First-principles data

DFT (r2SCAN) gives cubic CoSi2 (cobalt silicide) (space group Fm-3m, no. 225) (fluorite-type structure, in tension along [210], other stresses relaxed) a minimum eigenvalue of the acoustic tensor at 7.5% tensile strain of 37.9 GPa and a minimum eigenvalue of the acoustic tensor at 10% tensile strain of 28.2 GPa. one-shot HSE06 on r²SCAN+rVV10 orbitals and geometries predicts that a free-standing (111) slab of polar orthorhombic (Pca21) Hf0.5Zr0.5O2 with 5 cation layers (polar axis c, Hf and Zr in alternate planes, at +1.5% biaxial strain, with 1 × (OH⁻ added on the positive face and H⁺ added on the negative face) per 47 Å² cell) (remark: not checked against measurements) has a surface energy σ (mean of both faces, relative to the equally strained crystal and free H2O at 0 K) of 1.04 J/m², an energy relative to the bulk monoclinic (P21/c) phase without strain and free H2O at 0 K of 384.4 meV per cation, a ΔE_bulk of the parent crystal at the same strain vs. the strain-free m-phase (P21/c) of 82.1 meV per cation and a reaction energy relative to the bare film per pair of charges added to the surfaces, with uptake of H2O (negative if favorable) of -1.707 eV. RPBE on r²SCAN geometries predicts that the Ni_C defect in cubic TiC (titanium carbide) (space group Fm-3m, no. 225) (rich limits set by the pure elements or spontaneous vacancies, ignoring other compounds) (remark: not checked against measurements) has an E_sol(Ni), Ti-rich, μ_Ni = E_bulk(Ni) of 2.83 eV and an E_sol(Ni), C-rich, μ_Ni = E_bulk(Ni) of 3.33 eV. rev-vdW-DF2//r²SCAN+rVV10 gives the ligand transfer Cl* + H(Me2amd) → Me2amd* + HCl (Me2amd = N,N'-dimethylacetamidinate), which hands Me2amd to a top Cu atom (originally bonded to 4 Cl) on (001) CuCl2 surface (1.67 nm² cell) (remark: not checked against measurements; a lower magnetic state may exist; its electronic state is in doubt) a ΔE_ads before reaction (negative if bound) of -0.76 eV. r²SCAN+rVV10//rev-vdW-DF2 predicts that SiCl3N(CH3)2* dissociation into SiCl2N(CH3)2* and Cl* on the Si-terminated C49-TiSi2(021) surface (a < c < b) (remark: not checked against measurements) has an energy change of the surface reaction, each species adsorbed on its own of -1.03 eV. r²SCAN+rVV10 predicts that the reaction Si-CH3 + H2O → Si-OH + CH4 of one molecule with one Si-CH3 bond in organosilicate glass (SiCOH) with CH3/Si = 1/3 (Si30C10O55H30 model) (at one 1.83 Å bond picked for a low transition state, with the attacked Si bonded to 3 O and 1 C, and the leaving C to 3 H and 1 Si at angles of 110°, 111° and 112° to the bond) (remark: barely checked against measurements; the glass is a bond-switching model; probably about 0.2 eV too low, to judge by coupled cluster on molecules) has a relative TS energy ΔETS (w.r.t. the gas-phase reactant and guest-free glass) of 1.40 eV and an ETS − E(lowest state of the molecule beside the bond) of 1.42 eV. LAK on r²SCAN geometries gives an O atom (bonded to 2 In and 1 Zn; 3.13 Å from the defect) at an O vacancy holding one H (charge -1; as H on metal; the missing O was bonded to 3 In and 1 Zn; nearest metals Ga at 1.7 Å, In at 1.7 Å, In at 2.5 Å, In at 2.9 Å and Zn at 3.2 Å) in amorphous In-Ga-Zn oxide (In:Ga:Zn = 4:1:1) (remark: such values missed their lab check; a learned potential made the glass; metals trap two of the electrons, and in HSE06 such forms are almost never as stable as charge +1) a ¹⁷O quadrupole coupling constant (C_Q) of 4.69 MHz. PBE0-D3(BJ)//ωB97X-D3(BJ) predicts that gaseous VO(NH2) (name: amidooxovanadium) (remark: the singlet is spin-contaminated, so the true gap is probably about twice this) has an electronic energy difference (singlet minus triplet) of 0.33 eV. hybrid DFT (HSE06) predicts that amorphous indium gallium oxide (1:1 In:Ga) with one O replaced by N (mean over sites, Fermi level at the conduction band minimum, against ½N2 and ½O2) (remark: a learned potential made the glass; not checked against measurements, and a related check on crystals missed; a single hole may be bound too weakly) has a defect formation energy E^f[X^q] for q = 0 of 4.69 eV. transition-state theory on rev-vdW-DF2//r²SCAN+rVV10 (no better than guessing on published processes) predicts that the initial uptake of RuO4 after the inhibitor hexanethiol (100 Pa; a full layer wherever it stays) on bare Cu(111) versus methylated amorphous SiO2 (a model of SiOCH), with 2.8 Si-CH3 and 1.4 OH per nm² (precursor at 10 Pa) (remark: this method missed its lab check on sticking probabilities; first steps on ideal surfaces, not a film's selectivity; one patch of a glass that a learned potential made; the slab may have a lower form; this approach missed its lab check on selectivity; uptake on Cu(111) is rough; uptake on SiOCH may be too low) has a log10 of the ratio of the uptake rate on Cu(111) to that on SiOCH at 150 °C of -5.6 and a log10 of the ratio of the uptake rate on Cu(111) to that on SiOCH at 250 °C of -4.4. PBE0-D3(BJ)//ωB97X-D3(BJ) gives gaseous AlCl(SH) (name: chloro(sulfanyl)aluminium) (remark: not checked against measurements) a first vertical ionization energy of 8.43 eV, an adiabatic ionization energy (AIE) of 7.58 eV, a vertical electron affinity of 1.56 eV, an adiabatic electron affinity Eea of 2.03 eV and a vertical detachment energy of the anion of 2.43 eV. rev-vdW-DF2//r²SCAN+rVV10 gives the reaction O-H* + Ru(tmm)(CO)3 → O-Ru(CO)3(tmm·H)* (Ru(tmm)(CO)3 = tricarbonyl(trimethylenemethane)ruthenium) at a full inhibitor layer of ethanol (bound by EtOH + OH* → C2H5O* + H2O; 5.6 per nm²), less one molecule per cell, on native copper oxide modeled as Cu2O(100) with 5.6 bridging OH nm⁻² (1.43 nm² cell) (remark: not checked against measurements) an ETS relative to the separated reactants of 1.63 eV, a reaction barrier from the adsorbed state of 2.18 eV, a change in transition-state energy due to the inhibitor (inhibited − uninhibited, most favorable site on each) of 1.24 eV and a reaction energy from the separated reactants to the adsorbed products of 1.11 eV.